DFT results

1. Sc<sub>4</sub>Al<sub>3</sub> (space group P6/mmm): HSE06 formation energy -0.36 eV per atom
2. NaAgSe (space group F-43m): HSE06 formation energy -0.70 eV per atom
3. AgHg<sub>2</sub>InSeS<sub>3</sub> (space group Cm): PET-OMat-S (machine-learned potential) formation energy -0.27 eV per atom
4. MoNi<sub>2</sub> (space group C2/c): SOGGA formation energy -0.05 eV per atom
5. Mg<sub>2</sub>Zn<sub>2</sub>SSe<sub>3</sub> (space group P3m1): PET-OMAD-S (machine-learned potential) formation energy -0.95 eV per atom
6. ZnYSn<sub>2</sub> (space group P4/mmm): r2SCAN-L formation energy -0.37 eV per atom
7. Be<sub>2</sub>GeSiP<sub>4</sub> (space group I-4): LDA (remark: doubtful: it includes the strain energy of another functional's geometry) formation energy -0.33 eV per atom
8. CaRuGa2 (space group P4/mmm): SOGGA11 formation energy -0.30 eV per atom
9. Hf<sub>2</sub>SSe<sub>2</sub>Te (space group P3m1): rVV10 formation energy -1.24 eV per atom
10. AlGa<sub>4</sub>As<sub>5</sub> (space group R3m): vdW-DF-cx (remark: doubtful: it includes the strain energy of another functional's geometry) formation energy -0.33 eV per atom
11. CuAuIn<sub>2</sub>Te<sub>4</sub> (space group I-4): MS2 (remark: doubtful: it includes the strain energy of another functional's geometry) formation energy -0.20 eV per atom
12. Lu<sub>3</sub>InS (space group Pm-3m): PBEsol formation energy -0.83 eV per atom
13. Sc2O (space group P4/nmm): MACE-MPA-0 (machine-learned potential) formation energy -2.02 eV per atom
14. Nb<sub>3</sub>TaMo<sub>4</sub> (space group P4/mmm): MACE-MPA-0 (machine-learned potential) formation energy -0.14 eV per atom
15. NaLi<sub>2</sub>Ag<sub>3</sub>C<sub>6</sub> (space group R32): r2SCAN+D3(BJ)-ATM+SOC formation energy 0.34 eV per atom
16. Ta<sub>2</sub>Al<sub>3</sub>Sn (space group Fmmm): HSE06 formation energy -0.03 eV per atom
17. Ti2Pt (space group I4/mmm): LDA formation energy -0.71 eV per atom
18. Sc<sub>3</sub>Pd<sub>2</sub>Cu (space group P4/mmm): LDA formation energy -0.70 eV per atom
19. FeB (space group Cmcm): r2SCAN+rVV10 formation energy -0.28 eV per atom [experiment: FeB (orthorhombic, Pnma): formation enthalpy -71.2 kJ/mol]
20. Sr<sub>2</sub>InBiO<sub>6</sub> (space group C2/m): PBEsol formation energy -1.99 eV per atom
21. InGaTe<sub>2</sub> (space group P3m1): LDA (remark: doubtful: it includes the strain energy of another functional's geometry) formation energy -0.27 eV per atom
22. Al<sub>5</sub>N<sub>3</sub>P<sub>2</sub> (space group R-3m): r2SCAN formation energy -0.67 eV per atom
23. Rh<sub>2</sub>AgIn (space group P4/mmm): r2SCAN+SOC formation energy -0.08 eV per atom
24. FrCdICl2 (space group P4/mmm): HSE06 formation energy -1.41 eV per atom